HfTaPd6 [P63/mmc], neutral Pd-on-Ta antisite, 48-atom cell by BLYP → density of states N(E) averaged over approximately EF ± 0.4 eV 0.298 states/eV per atom
monoclinic tantalum(IV) telluride [C2/m], substitutional iodine on the tellurium site (site 2 of 3), 1/18 substitution by DFT (LDA) (remark: doubtful: the cells may differ in a second way, such as a distortion that only some of them made, so their differences needn't come from the stated change) → density of states N(E) averaged over approximately EF ± 0.4 eV 0.398 states/eV per atom
PdPtCuAl [Fmmm] by DFT (LDA) → density of states N(E) averaged over approximately EF ± 0.4 eV 0.244 states/eV per atom
PrRu₂P₂ [I4/mmm], substitutional yttrium on the praseodymium site, 1/5 substitution by DFT-PBEsol → density of states N(E) averaged over approximately EF ± 0.4 eV 1.183 states/eV per atom, electron spin polarization in an energy window around EF 63.33 %, net μ_spin per cell 7.845 Bohr magnetons, maximum atom-resolved spin moment 1.927 Bohr magnetons
BaMg₂P₂O₈ [R3̄], substitutional arsenic on the phosphorus site, doped with 25% arsenic by r2SCAN+D3(BJ) → theoretical largest gap near EF 5.487 eV, theoretical energy of the lowest unoccupied state relative to the highest occupied state 5.487 eV
HfRhSn [P6̄2c], neutral tin monovacancy, supercell of 36 atoms by DFT-r2SCAN → density of states N(E) averaged over approximately EF ± 0.4 eV 0.414 states/eV per atom
Rh2NiSn [Fm-3m], Fe substituting for Ni, 1 in 8 by DFT-r2SCAN → lattice constant a 6.153 angstrom, average distance from the impurity site to the 8 nearest atoms 2.637 angstrom, relative change in volume per atom 0.643 %
Pb₄Sn₃S₇ [Cm], substitutional arsenic on the sulfur site (site 2 of 7), 1/21 substitution by DFT-PBEsol → lattice constant a 7.119 angstrom, b 4.139 angstrom, c lattice constant 23.64 angstrom, average distance from the impurity site to the 6 nearest atoms 2.890 angstrom, relative change in volume per atom -0.173 %
ScNi₂Ge₂ [I4/mmm] by DFT-PBEsol → density of states N(E) averaged over approximately EF ± 0.2 eV 0.765 states/eV per atom
Ag2Bi2O2SSe [P4mm], Cl substituting for S, 1 in 4 by r2SCAN+D3(BJ) → substitutional energy 0.1 eV
ordered Na₀.₅Li₀.₅In₀.₅Ga₀.₅S₂ [I4̄] by DFT-r2SCAN → elastic stiffness coefficient c44 23.46 GPa, largest normal-mode wavenumber at the simulation cell's Brillouin-zone center 350.9 cm-1, ν (Hill average) 0.346, polycrystalline longitudinal sound velocity 4.465 km s⁻¹, shear sound speed (polycrystalline) 2.165 km s⁻¹, Debye temperature from elastic constants 252.8 K
Ge₂BiSbSe₅ [Cm], neutral bismuth-on-antimony antisite defect, supercell of 36 atoms by DFT (LDA) → theoretical energy of the lowest unoccupied state relative to the highest occupied state 0.090 eV